1. C₄H₁₂F₄O₂Se₂Sn₂ (#2), uniaxial strain ∥ [100]: +2.4%, transverse dimensions constant: PBEsol+D3(BJ) computed smallest direct gap 3.947 eV